Simulation summary

Ba₅YN₆ (space group C2/m); MACE-MPA-0 (machine-learned potential) (remark: without LO-TO splitting); highest Γ-point phonon frequency: 351 cm^-1
Al₄NP₂As (space group P3m1); MACE-MPA-0 (machine-learned potential) (remark: without LO-TO splitting); highest Γ-point phonon frequency: 671 cm^-1
Mo3Al4 (space group I4/mmm); PBEsol (remark: without LO-TO splitting); highest Γ-point phonon frequency: 345 cm^-1
Zr5Co (space group Cmmm); PET-OMat-S (machine-learned potential) (remark: without LO-TO splitting); highest Γ-point phonon frequency: 198 cm^-1
Ti₂Mn₂Rh₂AlGe (space group P4̄m2); PET-OMat-S (machine-learned potential) (remark: without LO-TO splitting); highest Γ-point phonon frequency: 361 cm^-1
MgPbZn2Se4 (space group I-42m); MACE-MPA-0 (machine-learned potential) (remark: without LO-TO splitting); highest Γ-point phonon frequency: 263 cm^-1
Pb₂SiC (space group R3m); PET-OMAD-S (machine-learned potential) (remark: without LO-TO splitting); highest Γ-point phonon frequency: 782 cm^-1
Cd₅Hg₂STe₆ (space group Cm); Stillinger-Weber (force field) (remark: without LO-TO splitting); highest Γ-point phonon frequency: 340 cm^-1
CsRbAgSb (space group P2₁/m); MACE-MPA-0 (machine-learned potential) (remark: without LO-TO splitting); highest Γ-point phonon frequency: 191 cm^-1
Mg₂CoAl (space group P6₃/mmc); PBEsol (remark: without LO-TO splitting); highest Γ-point phonon frequency: 353 cm^-1
Mn4AgC2As (space group P-6m2); HSE06 (remark: doubtful; without LO-TO splitting); highest Γ-point phonon frequency: 473 cm^-1
KIn₃Sb₂Te₂ (space group P4̄m2); PBEsol (remark: without LO-TO splitting); highest Γ-point phonon frequency: 181 cm^-1